Calculated properties

Formula, Symmetry, Method, Remark, E_f [eV atom⁻¹]
Cu3PS4, "P-43m, cubic", DFT (r2SCAN), -, -0.35
intermetallic Co4PtFe, "Pmm2, orthorhombic", hybrid DFT (HSE06), doubtful: it includes the strain energy of another functional's geometry, -0.20
Fe7Mn, Pmmm, PET-OMat-S (machine-learned potential), -, 0.02
intermetallic Mn2Au4Pd3, "C2/m, monoclinic", DFT (PBEsol), not the ground state, -0.15